{"formula": "TiFe14Al", "sg": "Cmmm", "case": "(021) surface", "xc": "r2SCAN", "surface energy σ [J/m2]": 2.43}
{"formula": "(102)-oriented Ga2BiSb surface", "sg": "No. 122", "xc": "r2SCAN+rVV10", "surface energy σ [J/m2]": 0.60}
{"formula": "(0001)-oriented ScAuSi surface", "sg": "No. 187", "xc": "r2SCAN", "surface energy σ [J/m2]": 1.40}
{"formula": "gittinsite (CaZrSi2O7)", "case": "(132)-oriented surface", "xc": "r2SCAN+rVV10", "surface energy σ [J/m2]": 1.58}